At the HSE06 hybrid DFT level, the (010) surface of orthorhombic beryllium cadmium selenide BeCdSe<sub>2</sub> (Pmc2<sub>1</sub>) (7.0 Å thick) shows an electron affinity of 3.2 eV. At the LAK level, neutral V<sub>S</sub> (next to 1 Bi and 2 Sb) in a sheet of Bi<sub>2</sub>Sb<sub>2</sub>S<sub>3</sub>Te<sub>3</sub> (20-atom supercell) shows an electron affinity of 4.3 eV. At the DFT (PBEsol) level, the (100) surface of orthorhombic ordered Si<sub>0.5</sub>Ge<sub>0.25</sub>Sn<sub>0.25</sub> (Ama2) (film thickness: 10.0 Å, termination: H) shows an electron affinity of 3.8 eV. At the HSE06 hybrid DFT level, the (10-10) surface of Rb2LiCrBr6 (P-3m1) (12.6 Å film) shows an electron affinity of 3.4 eV. According to SOGGA, the (100) surface of monoclinic Na<sub>2</sub>CN<sub>2</sub> (C2/m) (9.5 Å thick) has an electron affinity of 1.7 eV. According to HISS, the (100) surface of MgSnN2 (Pna21) (8.9 Å film) has an electron affinity of 3.9 eV. At the HSE06 hybrid DFT level, the (11-20) surface of FrPbCO3F (P-6m2) (8.1 Å film) shows an electron affinity of 1.6 eV. At the vdW-DF-C09 level, Sb<sub>S</sub> (site 1 of 2) in a sheet of TiS<sub>2</sub>I<sub>2</sub> (1 out of 12) (remark: doubtful) shows an electron affinity of 4.9 eV. At the HSE06 hybrid DFT level, the (11-20) surface of CsSnSbBr6 (P312) (3.7 Å film) shows an electron affinity of 3.5 eV. According to MGGAC, a (001) film of AuBiO2 (about 12 Å thick (on the ordered crystal's own axes), with Sb for the outermost Bi) has an electron affinity of 3.8 eV. At the DFT (PBEsol) level, the (001) surface of NaGaAs (C2/m) (21.3 Å film) shows an electron affinity of 2.6 eV. At the rVV10 level, an isolated sheet of trigonal silver hafnium chloride Ag<sub>2</sub>HfCl<sub>6</sub> (P-31m) (thickness of 2 layers) shows an electron affinity of 4.5 eV.